DFT results

At the r²SCAN ΔSCF on r²SCAN+rVV10 geometries level, a Zr atom (in C9H24N3Zr; bonded to 3 N, and to N of the surface) of the adsorbed product of the step Zr(NEtMe)4 → Zr(NEtMe)3* + NEtMe* on bare TiN(100) surface (areal coverage of 0.86 per square nanometer) (remark: not checked against measurements; the product may have lower forms; less sure for a transition metal in a compound) shows a core-level Zr 3d5/2 binding-energy shift (relative to Zr bonded to 4 N in gaseous Zr(NEtMe)4, after adding the adsorbate-free surface's work function) of -2.29 eV, an initial-state part of the Zr 3d5/2 shift (relative to Zr bonded to 4 N in gaseous Zr(NEtMe)4, after adding the adsorbate-free surface's work function) of 0.57 eV and a final-state (screening) part of the Zr 3d5/2 shift (relative to Zr bonded to 4 N in gaseous Zr(NEtMe)4, after adding the adsorbate-free surface's work function) of -2.86 eV.
According to r²SCAN ΔSCF on r²SCAN+rVV10 geometries, a Zr atom (bonded to 4 N, and to 2 Ge of the surface) of intact adsorbed Zr(NMe2)4 on adsorbate-free Ge(100) with buckled Ge-Ge dimers in a p(2×2) arrangement (areal coverage of 0.78 per square nanometer) (remark: not checked against measurements; less sure, as electrons probably drifted into a level that the hole pulls down; less sure for a transition metal in a compound) has a core-level Zr 3d5/2 binding-energy shift (relative to Zr bonded to 4 N in gaseous Zr(NMe2)4) of 0.57 eV and a final-state (screening) part of the Zr 3d5/2 shift (relative to Zr bonded to 4 N in gaseous Zr(NMe2)4) of -2.18 eV.
At the PBEsol ΔSCF on r²SCAN+rVV10 geometries level, a surface Zr atom (bonded to 6 O, and to Cl of the adsorbate; 1.3 Å below the adsorbate-free surface's top heavy atom; one of 4 alike) beside reacted WCl6 (split into Cl5W (on O and Zr) and Cl (on Zr)) on bare (-111) surface of monoclinic ZrO2 (areal coverage of 0.75 per square nanometer) (remark: its lab check passed, but had no case like this; other products may be lower; less sure for a transition metal in a compound) shows a core-level Zr 3d5/2 binding-energy shift (relative to the substrate's own line) of -0.02 eV.